First-principles data

With r2SCAN, we obtain for Rb2TlBiF6 [I4/m] a D_calc of 5.36 g cm⁻³, an energy above the convex hull of competing phases of 53 meV/atom and an atomization energy per atom of 3.70 eV/atom.